With DFT (r2SCAN), we obtain for Hf3TaAl2 (P-3m1) a volume per atom of 19 Å³ per atom.
Calculations on GaLa3Zn2 (P4/mmm) (+0.75% biaxial strain parallel to (100)) with hybrid DFT (HSE06) yield a volume per atom of 27 Å³ per atom.
Calculations on Cr3MnSn2 (P4mm) with DFT (LDA) yield a volume per atom of 13 Å³ per atom.
With DFT (PBEsol), we obtain for CoRuTa (P63/mmc) (ε_[0001] = +1.5%, uniaxial) a volume per atom of 14 Å³ per atom.
Calculations on Ca4AsPO (I4mm) with DFT (r2SCAN) yield a volume per atom of 22 Å³ per atom.
Calculations on AgAuBi2In2 (F222) with r2SCAN+SOC yield a volume per atom of 25 Å³ per atom.
Calculations on CoW2 (I4/mcm) with DFT (PBEsol) yield a volume per atom of 14 Å³ per atom.
With DFT (PBEsol), we obtain for AsAuCa2 (Fm-3m) a volume per atom of 23 Å³ per atom.